formula	space group	system	theory	remark	result	observed
Sc-V-Al compound ScVAl₂	Pmmm, No. 47	(110) surface, 9.1 Å film	DFT (PBE)	-	work function 4.00 eV	-
Ga₂NAs	P3m1, No. 156	-	PW91	-	density of states within about 0.2 eV of the Fermi level 0.136 states/eV per atom	-
SnGeSb₂SeTe₄	Cm, No. 8	-	r2SCAN meta-GGA	-	mean distance from Ge to its 6 nearest neighbours 3.052 Å; mean distance from Sn to its 6 nearest neighbours 3.113 Å	-
sodium metaniobate(11-20)	R3c, No. 161	11.0 Å film	DFT (PBEsol)	-	ionization potential 6.49 eV	-
Ge₃Si	P3m1, No. 156	substitutional Mn impurity at the Si site (site 2 of 2), 1 in 8	DFT-LDA	doubtful: the moment doesn't fit the electron count, so bands are partly filled on this k-mesh	computed gap between filled and empty levels 0.000 eV	-
B₈N₇P	Pm, No. 6	substitutional Si impurity at the B site (site 6 of 8), 6.25% Si	revPBE	-	density of states within about 0.4 eV of the Fermi level 0.056 states/eV per atom	-
pyrite-type iridium(IV) oxide	-	-	DFT-LDA	-	density of states within about 0.4 eV of the Fermi level 0.618 states/eV per atom	-
NiW	P4/mmm	-	r2SCAN meta-GGA	-	formation energy 0.12 eV/atom	-
PtNi6	C2/m	-	DFT (PBE)	-	density of states within about 0.2 eV of the Fermi level 1.588 states/eV per atom; spin polarisation near the Fermi level -77.37 %; largest spin moment on one atom 0.684 μB	-
zinc-blende SiGe	F-43m	-	HSE06@PBE	-	computed band gap 1.14 eV	Si0.5Ge0.5 (alloy, amorphous): optical gap 1.43 eV (film, hydrogenated a-Si,Ge:H, about 50 at.% Ge, magnetron sputtered, Tauc plot)
tin germanide SnGe₃	P3m1, No. 156	neutral vacancy on the Ge sublattice (site 2 of 9), 36-atom cell	revTPSS	-	density of states within about 0.4 eV of the Fermi level 0.230 states/eV per atom	-
wurtzite aluminum monophosphide(11-20)	P6₃mc, No. 186	3.9 Å film	HSE06 hybrid DFT	-	computed smallest direct gap 3.189 eV	bulk AlP (F-43m): smallest direct gap 3.56 eV (300 K)
Ag-Au-Cu-Sn compound AgAu₄CuSn₆	R3, No. 146	-	LAK	doubtful: it includes the strain energy of another functional's geometry	energy of mixing from Au5CuSn6 and Ag5CuSn6 in the R-3 structure -1.177 meV/atom	-
Ti-Mo-Co compound TiMoCo	Ima2, No. 46	(010) surface, 5.8 Å film	r2SCAN meta-GGA	doubtful: it includes the strain energy of another functional's geometry	surface energy 2.85 J/m2	-
CsCl-type SiRu(110)	-	4.1 Å film	revPBE	-	work function 4.71 eV	-
AlB₂P₂As	Cm, No. 8	substitutional Si impurity at the P site (4-fold site), under +3% of biaxial strain in the (10-10) plane (on the ordered crystal's own axes), 1 in 8	DFT (PBEsol)	-	density of states within about 0.4 eV of the Fermi level 0.192 states/eV per atom	-
3R-MoSe2	R3m	sheet, 1 layer	SevenNet-l3i5+D3(BJ) (machine-learned potential)	-	cleavage energy 0.54 J/m2	-
In₂TeSe	Cm, No. 8	atomically thin sheet, 1 layer	PBE+D3(BJ)	-	cleavage energy 0.31 J/m2	-
α-PbO2-type titanium(IV) oxide(010)	-	11.2 Å film	SCAN	doubtful: it includes the strain energy of another functional's geometry	surface energy 1.19 J/m2	TiO2 (rutile, P42/mnm): mean surface energy 2.2 J/m² (surface enthalpy)
tin silicide SnSi₃	R3m, No. 160	(11-20) surface, 6.1 Å film, hydrogen-capped	HSEsol	-	ionization potential 5.22 eV	-
MgGe3O4	P21/m	-	DFT (PBEsol)	-	mean distance from Ge to its 4 nearest neighbours 2.081 Å	-
Ta-W compound Ta₂W	P4/mmm, No. 123	(110) surface, 4.6 Å film	EAM (force field)	-	surface energy 2.09 J/m2	-
CuPt-ordered GaAlAs2	R3m	In substituting for Al, 1 in 7	PW91	-	computed widest gap near the Fermi level 0.826 eV; computed gap between filled and empty levels 0.826 eV	-
AuAgZn2	Fm-3m	neutral Zn vacancy, 32-atom cell	BLYP	-	density of states within about 0.4 eV of the Fermi level 0.248 states/eV per atom	-